## ScHf4C3N2 (R-3m)
r2SCAN meta-GGA results
remark: metallic, and in good metals electrons carry most of the heat
Pugh ratio (K/G): 1.26
longitudinal acoustic velocity: 6.68 km s⁻¹
S-wave velocity VS: 4.15 km s⁻¹
mean sound velocity vm: 4.58 km s⁻¹
Debye temperature θD: 593 K
lower limit of lattice thermal conductivity: 1.6 W/(m K)

## MgNiAl9 (P63/mmc)
r2SCAN meta-GGA results
remark: metallic, and in good metals electrons carry most of the heat
Pugh ratio (K/G): 2.25
longitudinal acoustic velocity: 6.66 km s⁻¹
S-wave velocity VS: 3.52 km s⁻¹
mean sound velocity vm: 3.93 km s⁻¹
Debye temperature θD: 455 K
lower limit of lattice thermal conductivity: 1.1 W/(m K)

## CeCoIn5 (P4/mmm)
r2SCAN meta-GGA results
remark: metallic, and in good metals electrons carry most of the heat
Pugh ratio (K/G): 1.61
longitudinal acoustic velocity: 3.87 km s⁻¹
S-wave velocity VS: 2.26 km s⁻¹
mean sound velocity vm: 2.50 km s⁻¹
Debye temperature θD: 262 K
lower limit of lattice thermal conductivity: 0.58 W/(m K)
experimental value: Debye temperature 161 K

## ordered Cd0.2Zn0.8S (P3m1)
r2SCAN meta-GGA results
Pugh ratio (K/G): 2.47
longitudinal acoustic velocity: 5.12 km s⁻¹
S-wave velocity VS: 2.62 km s⁻¹
mean sound velocity vm: 2.94 km s⁻¹
Debye temperature θD: 319 K
lower limit of lattice thermal conductivity: 0.77 W/(m K)

## NaCu(SO4)F (C2/c)
r2SCAN meta-GGA results
Pugh ratio (K/G): 2.13
longitudinal acoustic velocity: 5.03 km s⁻¹
S-wave velocity VS: 2.70 km s⁻¹
mean sound velocity vm: 3.01 km s⁻¹
Debye temperature θD: 396 K
lower limit of lattice thermal conductivity: 1.1 W/(m K)

## SrIr4Si3 (P4/mmm)
r2SCAN meta-GGA results
remark: metallic, and in good metals electrons carry most of the heat
Pugh ratio (K/G): 1.63
longitudinal acoustic velocity: 4.62 km s⁻¹
S-wave velocity VS: 2.68 km s⁻¹
mean sound velocity vm: 2.98 km s⁻¹
Debye temperature θD: 348 K
lower limit of lattice thermal conductivity: 0.85 W/(m K)

## Sc4ZrO (C2/c)
r2SCAN meta-GGA results
remark: metallic, and in good metals electrons carry most of the heat
Pugh ratio (K/G): 1.76
longitudinal acoustic velocity: 6.09 km s⁻¹
S-wave velocity VS: 3.47 km s⁻¹
mean sound velocity vm: 3.85 km s⁻¹
Debye temperature θD: 423 K
lower limit of lattice thermal conductivity: 0.99 W/(m K)

## MnNi2Zn (Fm-3m)
r2SCAN meta-GGA results
remark: metallic, and in good metals electrons carry most of the heat
Pugh ratio (K/G): 2.06
longitudinal acoustic velocity: 5.68 km s⁻¹
S-wave velocity VS: 3.09 km s⁻¹
mean sound velocity vm: 3.44 km s⁻¹
Debye temperature θD: 449 K
lower limit of lattice thermal conductivity: 1.3 W/(m K)

## Sc6AuZn5 (Cmmm)
r2SCAN meta-GGA results
remark: metallic, and in good metals electrons carry most of the heat
Pugh ratio (K/G): 1.76
longitudinal acoustic velocity: 5.10 km s⁻¹
S-wave velocity VS: 2.90 km s⁻¹
mean sound velocity vm: 3.22 km s⁻¹
Debye temperature θD: 362 K
lower limit of lattice thermal conductivity: 0.86 W/(m K)

## Y3MgPd2CuAl2 (Amm2)
r2SCAN meta-GGA results
remark: metallic, and in good metals electrons carry most of the heat
Pugh ratio (K/G): 2.45
longitudinal acoustic velocity: 4.87 km s⁻¹
S-wave velocity VS: 2.50 km s⁻¹
mean sound velocity vm: 2.80 km s⁻¹
Debye temperature θD: 307 K
lower limit of lattice thermal conductivity: 0.74 W/(m K)

## Heusler Ru2FeSn
r2SCAN meta-GGA results
remark: metallic, and in good metals electrons carry most of the heat
Pugh ratio (K/G): 2.16
longitudinal acoustic velocity: 5.79 km s⁻¹
S-wave velocity VS: 3.09 km s⁻¹
mean sound velocity vm: 3.46 km s⁻¹
Debye temperature θD: 419 K
lower limit of lattice thermal conductivity: 1.1 W/(m K)

## CsB9H14 (P-1)
r2SCAN meta-GGA results
Pugh ratio (K/G): 2.46
longitudinal acoustic velocity: 2.83 km s⁻¹
S-wave velocity VS: 1.46 km s⁻¹
mean sound velocity vm: 1.63 km s⁻¹
Debye temperature θD: 225 K
lower limit of lattice thermal conductivity: 0.69 W/(m K)

## TlTbP2Se6 (P21)
r²SCAN+rVV10 results
Pugh ratio (K/G): 1.90
longitudinal acoustic velocity: 2.96 km s⁻¹
S-wave velocity VS: 1.65 km s⁻¹
mean sound velocity vm: 1.83 km s⁻¹
Debye temperature θD: 184 K
lower limit of lattice thermal conductivity: 0.40 W/(m K)

## Mg3ZrZn4 (P4/mmm)
r2SCAN meta-GGA results
remark: metallic, and in good metals electrons carry most of the heat
Pugh ratio (K/G): 1.56
longitudinal acoustic velocity: 5.11 km s⁻¹
S-wave velocity VS: 3.01 km s⁻¹
mean sound velocity vm: 3.33 km s⁻¹
Debye temperature θD: 383 K
lower limit of lattice thermal conductivity: 0.92 W/(m K)

## Ta4FePt (P4/mcc)
r2SCAN meta-GGA results
remark: metallic, and in good metals electrons carry most of the heat
Pugh ratio (K/G): 2.93
longitudinal acoustic velocity: 4.53 km s⁻¹
S-wave velocity VS: 2.19 km s⁻¹
mean sound velocity vm: 2.46 km s⁻¹
Debye temperature θD: 287 K
lower limit of lattice thermal conductivity: 0.76 W/(m K)

## Ta2Pd9Ga (P4/mmm)
r2SCAN meta-GGA results
remark: metallic, and in good metals electrons carry most of the heat
Pugh ratio (K/G): 2.57
longitudinal acoustic velocity: 4.92 km s⁻¹
S-wave velocity VS: 2.49 km s⁻¹
mean sound velocity vm: 2.79 km s⁻¹
Debye temperature θD: 336 K
lower limit of lattice thermal conductivity: 0.90 W/(m K)

## LiGaCr4Se8 (F-43m)
r2SCAN meta-GGA results
Pugh ratio (K/G): 2.08
longitudinal acoustic velocity: 4.57 km s⁻¹
S-wave velocity VS: 2.47 km s⁻¹
mean sound velocity vm: 2.76 km s⁻¹
Debye temperature θD: 297 K
lower limit of lattice thermal conductivity: 0.69 W/(m K)

## Sc4Cu3Ag (P4/mmm)
r2SCAN meta-GGA results
remark: metallic, and in good metals electrons carry most of the heat
Pugh ratio (K/G): 2.25
longitudinal acoustic velocity: 5.16 km s⁻¹
S-wave velocity VS: 2.72 km s⁻¹
mean sound velocity vm: 3.05 km s⁻¹
Debye temperature θD: 348 K
lower limit of lattice thermal conductivity: 0.87 W/(m K)

## ZrTa4Mn5 (P4/mmm)
r2SCAN meta-GGA results
remark: metallic, and in good metals electrons carry most of the heat
Pugh ratio (K/G): 2.05
longitudinal acoustic velocity: 5.51 km s⁻¹
S-wave velocity VS: 2.99 km s⁻¹
mean sound velocity vm: 3.34 km s⁻¹
Debye temperature θD: 408 K
lower limit of lattice thermal conductivity: 1.1 W/(m K)

## Sr2Ag6Sn (P-3m1)
r2SCAN meta-GGA results
remark: metallic, and in good metals electrons carry most of the heat
Pugh ratio (K/G): 6.61
longitudinal acoustic velocity: 3.03 km s⁻¹
S-wave velocity VS: 1.08 km s⁻¹
mean sound velocity vm: 1.22 km s⁻¹
Debye temperature θD: 128 K
lower limit of lattice thermal conductivity: 0.36 W/(m K)

## Sr2ScPd4Ge3 (P-4m2)
r2SCAN meta-GGA results
remark: metallic, and in good metals electrons carry most of the heat
Pugh ratio (K/G): 2.80
longitudinal acoustic velocity: 4.35 km s⁻¹
S-wave velocity VS: 2.14 km s⁻¹
mean sound velocity vm: 2.40 km s⁻¹
Debye temperature θD: 262 K
lower limit of lattice thermal conductivity: 0.64 W/(m K)

## ordered InAs0.5P0.5 (I-42d)
r²SCAN+rVV10 results
Pugh ratio (K/G): 2.09
longitudinal acoustic velocity: 4.53 km s⁻¹
S-wave velocity VS: 2.45 km s⁻¹
mean sound velocity vm: 2.73 km s⁻¹
Debye temperature θD: 272 K
lower limit of lattice thermal conductivity: 0.59 W/(m K)

## Ag2IrO4 (C2/m)
r2SCAN meta-GGA results
remark: metallic, and in good metals electrons carry most of the heat
Pugh ratio (K/G): 2.99
longitudinal acoustic velocity: 4.37 km s⁻¹
S-wave velocity VS: 2.10 km s⁻¹
mean sound velocity vm: 2.36 km s⁻¹
Debye temperature θD: 301 K
lower limit of lattice thermal conductivity: 0.88 W/(m K)

## La3PtIn3Ge2 (P-62m)
r2SCAN meta-GGA results
remark: metallic, and in good metals electrons carry most of the heat
Pugh ratio (K/G): 2.00
longitudinal acoustic velocity: 3.88 km s⁻¹
S-wave velocity VS: 2.12 km s⁻¹
mean sound velocity vm: 2.37 km s⁻¹
Debye temperature θD: 241 K
lower limit of lattice thermal conductivity: 0.53 W/(m K)